First-principles data

polar orthorhombic (Pca21) ZrO2 with Se on 1.56% of the anion sites, relaxed lattice, Zr32O63Se simulation cell by r²SCAN+rVV10 -> mean static dielectric constant at fixed strain 25.8, clamped static relative permittivity along a (long axis) 22.3, static dielectric constant along b at fixed strain 27.8, low-frequency dielectric constant along [001], the polar axis, at constant strain 27.5